AuSb4P5 [P-1] / r2SCAN+rVV10 / density: 5.77 g/cm³ / energy above competing phases: 72 meV/atom / cohesive energy: 3.24 eV/atom / states at Fermi level: 0.20 per eV per atom
SiTe3 [Cc] / r2SCAN+rVV10 / density: 4.97 g/cm³ / energy above competing phases: 14 meV/atom / cohesive energy: 3.13 eV/atom
body-centered cubic Nb / r2SCAN / density: 8.57 g/cm³ / cohesive energy: 6.43 eV/atom / states at Fermi level: 1.418 per eV per atom; vs experiment: density 8.57 g/cm³ (bc cubic, 293 K), cohesive energy 7.57 eV per atom (0 K)
Ga2S5 [P21], treated as non-magnetic / r2SCAN+rVV10 / density: 3.02 g/cm³ / cohesive energy: 3.59 eV/atom
Rb2FeAl3 [P-1] / r2SCAN / density: 2.16 g/cm³ / energy above competing phases: 84 meV/atom / cohesive energy: 2.89 eV/atom / states at Fermi level: 0.46 per eV per atom
Pd3B2 [Pbcn] / r2SCAN / density: 9.48 g/cm³ / energy above competing phases: 147 meV/atom / cohesive energy: 5.04 eV/atom / states at Fermi level: 0.23 per eV per atom
Hf6AlP2 [P4/ncc] / r2SCAN+rVV10 / density: 11.73 g/cm³ / energy above competing phases: -31 meV/atom / cohesive energy: 6.57 eV/atom / states at Fermi level: 0.23 per eV per atom
Na2TcPb [P-6m2] / r2SCAN / density: 5.83 g/cm³ / energy above competing phases: 52 meV/atom / cohesive energy: 2.94 eV/atom / states at Fermi level: 0.48 per eV per atom
RhOF [Pmn21] / r2SCAN / density: 6.86 g/cm³ / energy above competing phases: 14 meV/atom / cohesive energy: 4.34 eV/atom
Zr5TiN2 [Pmma] / r2SCAN / density: 6.34 g/cm³ / energy above competing phases: 18 meV/atom / cohesive energy: 6.38 eV/atom / states at Fermi level: 0.44 per eV per atom
VMn3Co8Si4 [Pm-3m] / r2SCAN / density: 7.54 g/cm³ / energy above competing phases: -3 meV/atom / cohesive energy: 4.93 eV/atom / states at Fermi level: 0.25 per eV per atom
ScMoSbO6 [Pc] / r2SCAN+rVV10 / density: 5.74 g/cm³ / energy above competing phases: 52 meV/atom / cohesive energy: 5.76 eV/atom
TaVGe2 [P21] / r2SCAN / density: 10.07 g/cm³ / energy above competing phases: 97 meV/atom / cohesive energy: 5.35 eV/atom / states at Fermi level: 0.40 per eV per atom
Ho2ScGe2 [P4/mbm] / r2SCAN / density: 7.71 g/cm³ / energy above competing phases: 32 meV/atom / states at Fermi level: 0.62 per eV per atom
Mn4SiB [P3m1] / r2SCAN / density: 6.20 g/cm³ / energy above competing phases: 285 meV/atom / cohesive energy: 4.02 eV/atom / states at Fermi level: 0.46 per eV per atom
PbYAuO5 [P4212], treated as non-magnetic / r2SCAN+rVV10 / density: 9.44 g/cm³ / cohesive energy: 4.92 eV/atom